DFT results

When Sc5In2AlN8 (P2/m) is calculated with HSE06, the calculated width of the largest electronic gap close to E_F is 2.333 eV and the calculated energy gap between occupied and unoccupied states is 2.333 eV.

When neutral antisite Te on the S sublattice (site 1 of 2) in a sheet of In4S2Se3Te (supercell of 20 atoms) is calculated with PBEsol+D3, the calculated width of the largest electronic gap close to E_F is 0.301 eV and the calculated energy gap between occupied and unoccupied states is 0.301 eV.

When a neutral Sc-site vacancy (site 4 of 5) in YSc5InN7 (Cm) (supercell of 28 atoms) is calculated with LDA, the calculated width of the largest electronic gap close to E_F is 1.023 eV and the calculated energy gap between occupied and unoccupied states is 0.000 eV.

We ran r2SCANh on Sn2Pt2S7Te (Cm) and found that its calculated width of the largest electronic gap close to E_F is 1.154 eV and its calculated energy gap between occupied and unoccupied states is 1.154 eV.

We ran r²SCAN on Ga2Al3P3Sb2 (Cm) and found that its calculated width of the largest electronic gap close to E_F is 0.916 eV and its calculated energy gap between occupied and unoccupied states is 0.916 eV.

We ran rev-vdW-DF2 on B replacing Zn in ZnAlPS (R3m) (1 out of 16) and found that its calculated width of the largest electronic gap close to E_F is 1.817 eV and its calculated energy gap between occupied and unoccupied states is 0.000 eV.

When MoGe5N8 (Pmna) (distant dopant pair) is calculated with HSE06 (remark: doubtful), the calculated width of the largest electronic gap close to E_F is 0.726 eV.

We ran HSE06 on W replacing Te in paratellurite (tellurium dioxide) (1 out of 8) and found that its calculated width of the largest electronic gap close to E_F is 1.297 eV, its calculated energy gap between occupied and unoccupied states is 1.272 eV and its M_tot per cell is 2 Bohr magnetons. Measurements on undoped TeO2 (α, P41212) find an optical gap of 3.75 eV.

We ran vdW-DF-cx on a neutral Rb-on-Ag antisite in Rb5AgSb2 (R-3m) (32-atom cell) (remark: doubtful) and found that its calculated width of the largest electronic gap close to E_F is 0.436 eV.

When W3MoSe8 (P-6m2) is calculated with GFN1-xTB (tight binding), the calculated width of the largest electronic gap close to E_F is 1.100 eV and the calculated energy gap between occupied and unoccupied states is 1.100 eV.

We ran DD-RSH-CAM on aluminum antimonide (AlSb) (P4_2/mnm) and found that its calculated width of the largest electronic gap close to E_F is 1.395 eV and its calculated energy gap between occupied and unoccupied states is 1.395 eV. In experiments on AlSb (phase not stated), the band gap is 1.6 eV (indirect, conduction minimum near X).

We ran HSE06 on Re replacing Si (site 6 of 8) in 24R-silicon carbide (4.17% Re-doped) (remark: doubtful: the cell isn't fully relaxed) and found that its calculated width of the largest electronic gap close to E_F is 0.542 eV, its calculated energy gap between occupied and unoccupied states is 0.303 eV, its M_tot per cell is 1 Bohr magnetons and its largest local magnetic moment (spin contribution) is 0.530 Bohr magnetons. In experiments on undoped SiC (24R, R3m), the band gap is 2.73 eV (indirect, exciton energy gap, free-exciton binding energy not added, low temperature, optical absorption and luminescence).

We ran HSE06 on ThP2S6 (P4_2/m) and found that its calculated width of the largest electronic gap close to E_F is 3.499 eV and its calculated energy gap between occupied and unoccupied states is 3.499 eV.

We ran HISS on brownmillerite dicalcium aluminate and found that its calculated width of the largest electronic gap close to E_F is 6.265 eV and its calculated energy gap between occupied and unoccupied states is 6.265 eV.

When S replacing Se (site 1 of 4) in Zn3Al2Se6 (R3) (1 out of 24) is calculated with r²SCAN, the calculated width of the largest electronic gap close to E_F is 2.374 eV and the calculated energy gap between occupied and unoccupied states is 2.374 eV.

When K substituting for Cs in Cs2CdPb (Cmcm) (25% K) is calculated with LDA, the calculated width of the largest electronic gap close to E_F is 0.343 eV and the calculated energy gap between occupied and unoccupied states is 0.343 eV.